crystal  space group  system  method  result
Pb4SnSeTe4  R-3m  Ga substituting for Sn, 1 in 4  r²SCAN  unit-cell parameter a 4.517 Å; c-axis length 55.83 Å; ⟨d⟩ from the doped site to its 6 NNs 3.126 Å; volume change per atom -1.070 %
MoNi₃  P6₃/mmc, No. 194  point defect Mo_Ni⁰, simulation box of 24 atoms  r²SCAN  density of states within about 0.4 eV of the Fermi energy 0.896 states/eV per atom
Ni₅In₃Sn₂  Cmcm, No. 63  -  HISS  density of states within about 0.4 eV of the Fermi energy 0.270 states/eV per atom
Pt₂Si  P31m, No. 157  point defect Mg_Si (site 1 of 2), on 1 of 9 sublattice sites  GGA-PBEsol  density of states within about 0.4 eV of the Fermi energy 0.298 states/eV per atom
CsNaHgS₂  Cmme, No. 67  point defect Li_Hg, on 1 of 6 sublattice sites  HSE  calculated width of the largest electronic gap close to E_F 2.903 eV; calculated highest occupied to lowest unoccupied eigenvalue gap 0.000 eV; net magnetic moment of the simulation cell (spin only) 1 Bohr magnetons; largest local magnetic moment (spin contribution) 0.249 Bohr magnetons
WVS₃Te  P3m1, No. 156  point defect As_S (site 5 of 6), on 1 of 18 sublattice sites  rVV10  ΔE_sub 1.38 eV
Cs₂UBr₆  Fm-3m, No. 225  (111) surface plane, 6.4 Å thick film  HSE  IP 6.28 eV
Mg₅Zn₇Ge₆O₂₄  P1, No. 1  -  GGA-PBEsol  maximum phonon frequency at Γ (simulation cell) 788.1 cm-1; energy of mixing ΔE_mix (reference states: Zn₂GeO₄ and Mg₂GeO₄, both in space group R-3) -2.689 meV/atom